Compound	Space group	Case	Method	Remark	Result
wurtzite gallium nitride	No. 186	Pt_i center, lowest-energy configuration for each charge state	HSE06 hybrid DFT	not checked against measurements	Fermi level above E_V at which the stable charge state changes between +2 and +1, for a hydrostatic volume change of -1.5% 0.756 eV; Fermi level above E_V at which the stable charge state changes between +2 and +1, for a hydrostatic volume change of +1.5% 0.762 eV; thermodynamic transition level ε(+2/+1) relative to the valence band maximum under -2% biaxial strain in the (001) plane 0.788 eV; thermodynamic transition level ε(+2/+1) relative to the valence band maximum under +2% biaxial strain in the (001) plane 0.586 eV; CTL (+2/+1) from the valence band edge at -1% strain, [100] uniaxial loading, most favourable orientation 0.700 eV; CTL (+2/+1) from the valence band edge at +1% strain, [100] uniaxial loading, most favourable orientation 0.692 eV
wurtzite AlN	P63mc	Pd on Al's site, in its lowest form at each charge	HSE06 hybrid DFT	not checked against measurements	Fermi level above E_V at which the stable charge state changes between +1 and 0, for a hydrostatic volume change of -1.5% 1.190 eV; Fermi level above E_V at which the stable charge state changes between +1 and 0, for a hydrostatic volume change of +1.5% 1.118 eV; thermodynamic transition level ε(+1/0) relative to the valence band maximum under -2% biaxial strain in the (001) plane 1.171 eV; thermodynamic transition level ε(+1/0) relative to the valence band maximum under +2% biaxial strain in the (001) plane 1.123 eV; CTL (+1/0) from the valence band edge at -1% strain, [100] uniaxial loading, most favourable orientation 1.162 eV; CTL (+1/0) from the valence band edge at +1% strain, [100] uniaxial loading, most favourable orientation 1.146 eV
IGZO	No. 10	(Li_Zn–N_O) defect complex, cation-ordered cell, minimum-energy defect configuration for every charge state	HSE06 hybrid DFT	the supercell may bias an open shell's anisotropy; its two charges lie on unlike sites or axes; not checked against measurements	Fermi level above E_V at which the stable charge state changes between +3 and -1, for a hydrostatic volume change of -1.5% 1.250 eV; Fermi level above E_V at which the stable charge state changes between +3 and -1, for a hydrostatic volume change of +1.5% 1.367 eV; thermodynamic transition level ε(+3/-1) relative to the valence band maximum under -2% biaxial strain in the (001) plane 1.347 eV; thermodynamic transition level ε(+3/-1) relative to the valence band maximum under +2% biaxial strain in the (001) plane 1.327 eV; ε(+3/-1) − E_VBM under [100] uniaxial stress at -1% strain 1.298 eV; ε(+3/-1) − E_VBM under [100] uniaxial stress at +1% strain 1.321 eV
zinc-blende SiGe	-	(B_Si–V_Si) defect complex, atomically ordered alloy, global-minimum geometry for each charge state q	HSE06 hybrid DFT	the spin is unsure; not checked against measurements	Fermi level above E_V at which the stable charge state changes between 0 and -1, for a hydrostatic volume change of -1.5% 0.398 eV; Fermi level above E_V at which the stable charge state changes between 0 and -1, for a hydrostatic volume change of +1.5% 0.413 eV; ε(0/-1) − E_VBM at -2% (001) biaxial strain, lowest-energy orientation 0.376 eV; CTL (0/-1) from the valence band edge at -1% strain, [110] uniaxial loading, most favourable orientation 0.401 eV; CTL (0/-1) from the valence band edge at +1% strain, [110] uniaxial loading, most favourable orientation 0.394 eV
rutile tin dioxide	-	In_Sn center, lowest-energy configuration for each charge state	HSE06 hybrid DFT	the supercell may bias an open shell's anisotropy; not checked against measurements	Fermi level above E_V at which the stable charge state changes between 0 and -1, for a hydrostatic volume change of -1.5% 0.515 eV; Fermi level above E_V at which the stable charge state changes between 0 and -1, for a hydrostatic volume change of +1.5% 0.544 eV; thermodynamic transition level ε(0/-1) relative to the valence band maximum under -2% biaxial strain in the (001) plane 0.516 eV; thermodynamic transition level ε(0/-1) relative to the valence band maximum under +2% biaxial strain in the (001) plane 0.557 eV; ε(0/-1) − E_VBM under [100] uniaxial stress at -1% strain 0.531 eV; ε(0/-1) − E_VBM under [100] uniaxial stress at +1% strain 0.534 eV
ferroelectric orthorhombic hafnium oxide	-	C_O center, lowest-energy configuration for each charge state	HSE06 hybrid DFT	the supercell may bias an open shell's anisotropy; not checked against measurements	Fermi level above E_V at which the stable charge state changes between +1 and -1, for a hydrostatic volume change of -1.5% 3.088 eV; ε(+1/-1) − E_VBM under [100] uniaxial stress at -1% strain 3.026 eV; ε(+1/-1) − E_VBM under [100] uniaxial stress at +1% strain 3.122 eV
alpha-quartz silica	No. 154	(N_O–F_i) defect complex, lowest-energy configuration for each charge state	HSE06 hybrid DFT	the supercell may bias an open shell's anisotropy; not checked against measurements	Fermi level above E_V at which the stable charge state changes between +1 and 0, for a hydrostatic volume change of -1.5% 1.685 eV; Fermi level above E_V at which the stable charge state changes between +1 and 0, for a hydrostatic volume change of +1.5% 1.661 eV; thermodynamic transition level ε(+1/0) relative to the valence band maximum under -2% biaxial strain in the (001) plane 1.719 eV; thermodynamic transition level ε(+1/0) relative to the valence band maximum under +2% biaxial strain in the (001) plane 1.627 eV; CTL (+1/0) from the valence band edge at -1% strain, [100] uniaxial loading, most favourable orientation 1.673 eV; CTL (+1/0) from the valence band edge at +1% strain, [100] uniaxial loading, most favourable orientation 1.647 eV
HZO	No. 7	(Al_Zr–C_O) defect complex, atomically ordered alloy, global-minimum geometry for each charge state q	HSE06 hybrid DFT	the pair may not be bound; the supercell may bias an open shell's anisotropy; its two charges lie on unlike sites or axes; not checked against measurements	Fermi level above E_V at which the stable charge state changes between 0 and -3, for a hydrostatic volume change of -1.5% 3.671 eV; Fermi level above E_V at which the stable charge state changes between 0 and -3, for a hydrostatic volume change of +1.5% 3.625 eV; thermodynamic transition level ε(0/-3) relative to the valence band maximum under -2% biaxial strain in the (001) plane 3.690 eV; thermodynamic transition level ε(0/-3) relative to the valence band maximum under +2% biaxial strain in the (001) plane 3.590 eV; ε(0/-3) − E_VBM under [100] uniaxial stress at -1% strain 3.640 eV; ε(0/-3) − E_VBM under [100] uniaxial stress at +1% strain 3.647 eV
beta-silicon carbide	-	(B_C–V_C) defect complex, lowest-energy configuration for each charge state	HSE06 hybrid DFT	not checked against measurements	Fermi level above E_V at which the stable charge state changes between +1 and 0, for a hydrostatic volume change of -1.5% 1.991 eV; Fermi level above E_V at which the stable charge state changes between +1 and 0, for a hydrostatic volume change of +1.5% 2.028 eV; ε(+1/0) − E_VBM at -2% (001) biaxial strain, lowest-energy orientation 1.621 eV; ε(+1/0) − E_VBM at +2% (001) biaxial strain, lowest-energy orientation 1.786 eV; CTL (+1/0) from the valence band edge at -1% strain, [110] uniaxial loading, most favourable orientation 1.864 eV; CTL (+1/0) from the valence band edge at +1% strain, [110] uniaxial loading, most favourable orientation 1.946 eV
cubic diamond (carbon)	-	F_C center, lowest-energy configuration for each charge state	HSE06 hybrid DFT	-	Fermi level above E_V at which the stable charge state changes between 0 and -1, for a hydrostatic volume change of -1.5% 3.517 eV; Fermi level above E_V at which the stable charge state changes between 0 and -1, for a hydrostatic volume change of +1.5% 3.494 eV; ε(0/-1) − E_VBM at -2% (001) biaxial strain, lowest-energy orientation 3.354 eV; ε(0/-1) − E_VBM at +2% (001) biaxial strain, lowest-energy orientation 3.229 eV; CTL (0/-1) from the valence band edge at -1% strain, [110] uniaxial loading, most favourable orientation 3.426 eV; CTL (0/-1) from the valence band edge at +1% strain, [110] uniaxial loading, most favourable orientation 3.412 eV
sapphire (alumina)	-	(H_i–H_i) defect complex, lowest-energy configuration for each charge state	HSE06 hybrid DFT	not checked against measurements	Fermi level above E_V at which the stable charge state changes between +2 and 0, for a hydrostatic volume change of -1.5% 4.072 eV; Fermi level above E_V at which the stable charge state changes between +2 and 0, for a hydrostatic volume change of +1.5% 4.158 eV; thermodynamic transition level ε(+2/0) relative to the valence band maximum under -2% biaxial strain in the (001) plane 4.075 eV; thermodynamic transition level ε(+2/0) relative to the valence band maximum under +2% biaxial strain in the (001) plane 3.943 eV; CTL (+2/0) from the valence band edge at -1% strain, [100] uniaxial loading, most favourable orientation 4.107 eV; CTL (+2/0) from the valence band edge at +1% strain, [100] uniaxial loading, most favourable orientation 4.089 eV
wurtzite zinc oxide	No. 186	(N_O–N_O) defect complex, lowest-energy configuration for each charge state	HSE06 hybrid DFT	not checked against measurements	Fermi level above E_V at which the stable charge state changes between +2 and -1, for a hydrostatic volume change of -1.5% 1.795 eV; Fermi level above E_V at which the stable charge state changes between +2 and -1, for a hydrostatic volume change of +1.5% 1.916 eV; thermodynamic transition level ε(+2/-1) relative to the valence band maximum under -2% biaxial strain in the (001) plane 1.776 eV; thermodynamic transition level ε(+2/-1) relative to the valence band maximum under +2% biaxial strain in the (001) plane 1.967 eV; CTL (+2/-1) from the valence band edge at -1% strain, [100] uniaxial loading, most favourable orientation 1.824 eV; CTL (+2/-1) from the valence band edge at +1% strain, [100] uniaxial loading, most favourable orientation 1.851 eV
diamond cubic Si	Fd-3m	Al on Si's site next to interstitial C, in its lowest form at each charge	HSE06 hybrid DFT	-	Fermi level above E_V at which the stable charge state changes between 0 and -1, for a hydrostatic volume change of -1.5% 0.785 eV; Fermi level above E_V at which the stable charge state changes between 0 and -1, for a hydrostatic volume change of +1.5% 0.777 eV; ε(0/-1) − E_VBM at -2% (001) biaxial strain, lowest-energy orientation 0.626 eV; ε(0/-1) − E_VBM at +2% (001) biaxial strain, lowest-energy orientation 0.573 eV; CTL (0/-1) from the valence band edge at -1% strain, [110] uniaxial loading, most favourable orientation 0.713 eV; CTL (0/-1) from the valence band edge at +1% strain, [110] uniaxial loading, most favourable orientation 0.696 eV
quartz-type germanium dioxide	-	(F_O–H_i) defect complex, lowest-energy configuration for each charge state	HSE06 hybrid DFT	the pair may not be bound; not checked against measurements	Fermi level above E_V at which the stable charge state changes between +2 and 0, for a hydrostatic volume change of -1.5% 3.437 eV; Fermi level above E_V at which the stable charge state changes between +2 and 0, for a hydrostatic volume change of +1.5% 3.379 eV; thermodynamic transition level ε(+2/0) relative to the valence band maximum under -2% biaxial strain in the (001) plane 3.445 eV; CTL (+2/0) from the valence band edge at -1% strain, [100] uniaxial loading, most favourable orientation 3.429 eV; CTL (+2/0) from the valence band edge at +1% strain, [100] uniaxial loading, most favourable orientation 3.401 eV
beta-gallium oxide	-	(V_O–V_O) defect complex, lowest-energy configuration for each charge state	HSE06 hybrid DFT	its two charges lie on unlike sites or axes; not checked against measurements	Fermi level above E_V at which the stable charge state changes between +2 and 0, for a hydrostatic volume change of -1.5% 2.914 eV; Fermi level above E_V at which the stable charge state changes between +2 and 0, for a hydrostatic volume change of +1.5% 2.998 eV; thermodynamic transition level ε(+2/0) relative to the valence band maximum under -2% biaxial strain in the (001) plane 2.872 eV; thermodynamic transition level ε(+2/0) relative to the valence band maximum under +2% biaxial strain in the (001) plane 2.960 eV; ε(+2/0) − E_VBM under [100] uniaxial stress at -1% strain 2.990 eV; ε(+2/0) − E_VBM under [100] uniaxial stress at +1% strain 2.922 eV
baddeleyite (zirconia)	-	Sn_Zr center, lowest-energy configuration for each charge state	HSE06 hybrid DFT	not checked against measurements	Fermi level above E_V at which the stable charge state changes between 0 and -2, for a hydrostatic volume change of -1.5% 4.580 eV; Fermi level above E_V at which the stable charge state changes between 0 and -2, for a hydrostatic volume change of +1.5% 4.315 eV; thermodynamic transition level ε(0/-2) relative to the valence band maximum under -2% biaxial strain in the (001) plane 4.758 eV; thermodynamic transition level ε(0/-2) relative to the valence band maximum under +2% biaxial strain in the (001) plane 4.134 eV; ε(0/-2) − E_VBM under [100] uniaxial stress at -1% strain 4.517 eV; ε(0/-2) − E_VBM under [100] uniaxial stress at +1% strain 4.363 eV
zircon (ZrSiO4)	-	V_O center, lowest-energy configuration for each charge state	HSE06 hybrid DFT	not checked against measurements	Fermi level above E_V at which the stable charge state changes between +2 and 0, for a hydrostatic volume change of -1.5% 3.312 eV; Fermi level above E_V at which the stable charge state changes between +2 and 0, for a hydrostatic volume change of +1.5% 3.429 eV; thermodynamic transition level ε(+2/0) relative to the valence band maximum under -2% biaxial strain in the (001) plane 3.281 eV; thermodynamic transition level ε(+2/0) relative to the valence band maximum under +2% biaxial strain in the (001) plane 3.435 eV; CTL (+2/0) from the valence band edge at -1% strain, [100] uniaxial loading, most favourable orientation 3.390 eV; CTL (+2/0) from the valence band edge at +1% strain, [100] uniaxial loading, most favourable orientation 3.434 eV
zinc-blende gallium arsenide	No. 216	(As_Ga–V_Ga) defect complex, lowest-energy configuration for each charge state	HSE06 hybrid DFT	-	Fermi level above E_V at which the stable charge state changes between 0 and -1, for a hydrostatic volume change of -1.5% 0.299 eV; Fermi level above E_V at which the stable charge state changes between 0 and -1, for a hydrostatic volume change of +1.5% 0.327 eV; ε(0/-1) − E_VBM at -2% (001) biaxial strain, lowest-energy orientation 0.273 eV; ε(0/-1) − E_VBM at +2% (001) biaxial strain, lowest-energy orientation 0.196 eV; CTL (0/-1) from the valence band edge at -1% strain, [110] uniaxial loading, most favourable orientation 0.274 eV; CTL (0/-1) from the valence band edge at +1% strain, [110] uniaxial loading, most favourable orientation 0.302 eV
HfSiO4	I41/amd	Cu on Hf's site, in its lowest form at each charge	HSE06 hybrid DFT	the supercell may bias an open shell's anisotropy; not checked against measurements	Fermi level above E_V at which the stable charge state changes between -2 and -3, for a hydrostatic volume change of -1.5% 5.453 eV; Fermi level above E_V at which the stable charge state changes between -2 and -3, for a hydrostatic volume change of +1.5% 5.041 eV; thermodynamic transition level ε(-2/-3) relative to the valence band maximum under -2% biaxial strain in the (001) plane 5.675 eV; thermodynamic transition level ε(-2/-3) relative to the valence band maximum under +2% biaxial strain in the (001) plane 4.805 eV; CTL (-2/-3) from the valence band edge at -1% strain, [100] uniaxial loading, most favourable orientation 5.358 eV; CTL (-2/-3) from the valence band edge at +1% strain, [100] uniaxial loading, most favourable orientation 5.157 eV
MgO	Fm-3m	Tc on Mg's site, in its lowest form at each charge	HSE06 hybrid DFT	the supercell may bias an open shell's anisotropy; not checked against measurements	Fermi level above E_V at which the stable charge state changes between +2 and +1, for a hydrostatic volume change of -1.5% 2.899 eV; Fermi level above E_V at which the stable charge state changes between +2 and +1, for a hydrostatic volume change of +1.5% 2.970 eV; ε(+2/+1) − E_VBM at -2% (001) biaxial strain, lowest-energy orientation 2.816 eV; ε(+2/+1) − E_VBM at +2% (001) biaxial strain, lowest-energy orientation 2.953 eV; CTL (+2/+1) from the valence band edge at -1% strain, [110] uniaxial loading, most favourable orientation 2.883 eV; CTL (+2/+1) from the valence band edge at +1% strain, [110] uniaxial loading, most favourable orientation 2.896 eV
wurtzite BeO	P63mc	interstitial H next to interstitial H, in its lowest form at each charge	HSE06 hybrid DFT	the pair may not be bound; not checked against measurements	Fermi level above E_V at which the stable charge state changes between 0 and -2, for a hydrostatic volume change of -1.5% 7.001 eV; Fermi level above E_V at which the stable charge state changes between 0 and -2, for a hydrostatic volume change of +1.5% 6.851 eV; thermodynamic transition level ε(0/-2) relative to the valence band maximum under -2% biaxial strain in the (001) plane 7.037 eV; thermodynamic transition level ε(0/-2) relative to the valence band maximum under +2% biaxial strain in the (001) plane 6.682 eV; CTL (0/-2) from the valence band edge at -1% strain, [100] uniaxial loading, most favourable orientation 6.954 eV; CTL (0/-2) from the valence band edge at +1% strain, [100] uniaxial loading, most favourable orientation 6.881 eV
hexagonal lanthanum oxide	-	(N_O–V_O) defect complex, lowest-energy configuration for each charge state	HSE06 hybrid DFT	the supercell may bias an open shell's anisotropy; its two charges lie on unlike sites or axes; not checked against measurements	Fermi level above E_V at which the stable charge state changes between +1 and 0, for a hydrostatic volume change of -1.5% 3.870 eV; Fermi level above E_V at which the stable charge state changes between +1 and 0, for a hydrostatic volume change of +1.5% 3.819 eV; thermodynamic transition level ε(+1/0) relative to the valence band maximum under -2% biaxial strain in the (001) plane 4.104 eV; thermodynamic transition level ε(+1/0) relative to the valence band maximum under +2% biaxial strain in the (001) plane 3.553 eV; CTL (+1/0) from the valence band edge at -1% strain, [100] uniaxial loading, most favourable orientation 3.843 eV; CTL (+1/0) from the valence band edge at +1% strain, [100] uniaxial loading, most favourable orientation 3.822 eV
sinoite (disilicon dinitride oxide)	-	Fe_Si center, lowest-energy configuration for each charge state	HSE06 hybrid DFT	the supercell may bias an open shell's anisotropy; not checked against measurements	Fermi level above E_V at which the stable charge state changes between 0 and -1, for a hydrostatic volume change of -1.5% 1.177 eV; Fermi level above E_V at which the stable charge state changes between 0 and -1, for a hydrostatic volume change of +1.5% 1.002 eV; thermodynamic transition level ε(0/-1) relative to the valence band maximum under -2% biaxial strain in the (001) plane 1.267 eV; thermodynamic transition level ε(0/-1) relative to the valence band maximum under +2% biaxial strain in the (001) plane 0.976 eV; ε(0/-1) − E_VBM under [100] uniaxial stress at -1% strain 1.137 eV; ε(0/-1) − E_VBM under [100] uniaxial stress at +1% strain 1.042 eV